Computed values

When H atom loss from gas-phase FeH₂⁻ to give FeH⁻ is calculated with ωB97M-V//ωB97X-D3(BJ) (remark: not checked against measurements), the energy of dissociation at 0 K is 3.11 eV. We ran ωB97M-V//ωB97X-D3(BJ) on the gas-phase dissociation PtMe⁺ → Pt + CH3⁺ (remark: not checked against measurements; spin-contaminated; lacks the spin-orbit correction; a ground state's spin is unsure) and found that its energy of dissociation at 0 K is 3.91 eV. We ran ωB97M-V//ωB97X-D3(BJ) on the gas-phase dissociation GaCpMe⁺ → GaCp + CH3⁺ (remark: not checked against measurements) and found that its energy of dissociation at 0 K is 4.64 eV. When the gas-phase dissociation Se(OH)(OiPr)⁺ → Se(OiPr)⁺ + OH is calculated with ωB97M-V//ωB97X-D3(BJ) (remark: not checked against measurements; the ion is at best metastable), the energy of dissociation at 0 K is 3.01 eV. When the gas-phase dissociation AlH(NMe2)2⁺ → AlH(NMe2) + NMe2⁺ is calculated with ωB97M-V//ωB97X-D3(BJ) (remark: not checked against measurements; a ground state's spin is unsure; the ion is taken intact, though it has a lower isomer), the energy of dissociation at 0 K is 5.09 eV. We ran ωB97M-V//ωB97X-D3(BJ) on the gas-phase dissociation TiCl(NMe2)⁺ → Ti(NMe2)⁺ + Cl (remark: not checked against measurements) and found that its energy of dissociation at 0 K is 4.26 eV. We ran ωB97M-V//ωB97X-D3(BJ) on the gas-phase dissociation GaMe3(C2H4)⁻ → GaMe3⁻ + C2H4 (remark: not checked against measurements) and found that its energy of dissociation at 0 K is 0.75 eV. We ran ωB97M-V//ωB97X-D3(BJ) on the gas-phase dissociation ZrCp⁻ → Zr + Cp⁻ (remark: not checked against measurements; spin-contaminated; an atom's spin-orbit lowering may be too small) and found that its energy of dissociation at 0 K is 2.85 eV. When the gas-phase dissociation GaH2(NH3)⁺ → GaH(NH3)⁺ + H is calculated with ωB97M-V//ωB97X-D3(BJ) (remark: not checked against measurements), the energy of dissociation at 0 K is 3.38 eV. When the gas-phase H-loss channel [TaH₂Cl]⁺ → [TaHCl]⁺ + H is calculated with ωB97M-V//ωB97X-D3(BJ) (remark: not checked against measurements), the energy of dissociation at 0 K is 2.95 eV. We ran ωB97M-V//ωB97X-D3(BJ) on the gas-phase dissociation PhNO2⁻ → Ph⁻ + NO2 (parent molecule: nitrobenzene) (remark: not checked against measurements) and found that its energy of dissociation at 0 K is 3.10 eV. We ran ωB97M-V//ωB97X-D3(BJ) on the gas-phase dissociation Ga(OSiH3)⁺ → Ga⁺ + SiH3O (remark: not checked against measurements) and found that its energy of dissociation at 0 K is 1.19 eV. When the gas-phase dissociation WO2(OMe)2⁺ → WO(OMe)2⁺ + O is calculated with ωB97M-V//ωB97X-D3(BJ) (remark: not checked against measurements), the energy of dissociation at 0 K is 4.04 eV. We ran ωB97M-V//ωB97X-D3(BJ) on the gas-phase fragmentation of CH⁺ to H⁺ and neutral C (remark: not checked against measurements) and found that its energy of dissociation at 0 K is 6.24 eV. When the gas-phase dissociation AuMe(N2)⁻ → Au(N2) + CH3⁻ is calculated with ωB97M-V//ωB97X-D3(BJ) (remark: not checked against measurements; a ligand is only loosely held, with no true bond), the energy of dissociation at 0 K is 3.05 eV. When the gas-phase dissociation MoCl(OMe)⁻ → MoCl⁻ + OCH3 is calculated with ωB97M-V//ωB97X-D3(BJ) (remark: not checked against measurements; a ground state's spin is unsure), the energy of dissociation at 0 K is 3.79 eV. We ran ωB97M-V//ωB97X-D3(BJ) on the gas-phase dissociation Ru(EtCp)Me(CO)2⁺ → RuMe(CO)2 + EtCp⁺ (remark: not checked against measurements; a ground state's spin is unsure) and found that its energy of dissociation at 0 K is 4.58 eV. We ran ωB97M-V//ωB97X-D3(BJ) on the gas-phase dissociation RuS⁺ → Ru + S⁺ (remark: not checked against measurements; a ground state's spin is unsure; an atom's spin-orbit lowering may be too small) and found that its energy of dissociation at 0 K is 5.97 eV. When CF₃CH₂OH⁻(g, loosely bound complex) → CF₃CH₂⁻(g) + OH(g) (parent molecule: 2,2,2-trifluoroethanol) is calculated with ωB97M-V//ωB97X-D3(BJ) (remark: not checked against measurements; the ion is at best metastable), the energy of dissociation at 0 K is 2.23 eV. When the gas-phase dissociation AlMe2(OiPr)⁻ → AlMe2⁻ + OiPr is calculated with ωB97M-V//ωB97X-D3(BJ) (remark: not checked against measurements; the ion is at best metastable), the energy of dissociation at 0 K is 4.03 eV. We ran ωB97M-V//ωB97X-D3(BJ) on the gas-phase dissociation Fe(CO)(NO)2⁺ → Fe(NO)2⁺ + CO (remark: not checked against measurements; spin-contaminated) and found that its energy of dissociation at 0 K is 1.15 eV. We ran ωB97M-V//ωB97X-D3(BJ) on the gas-phase Cl-loss channel [ClCO]⁺ → [CO]⁺ + Cl (remark: not checked against measurements) and found that its energy of dissociation at 0 K is 6.21 eV. We ran ωB97M-V//ωB97X-D3(BJ) on the gas-phase reaction CF₃CH₂OCF₂CHF₂⁻ (weakly bound complex) → CHF₂CF₂OCHCF₃⁻ + H (parent molecule: 1,1,2,2-tetrafluoroethyl 2,2,2-trifluoroethyl ether) (remark: not checked against measurements) and found that its energy of dissociation at 0 K is 2.84 eV. We ran ωB97M-V//ωB97X-D3(BJ) on the gas-phase dissociation AlMe3(NMe3)⁺ → AlMe2(NMe3)⁺ + CH3 (remark: not checked against measurements) and found that its energy of dissociation at 0 K is 0.49 eV.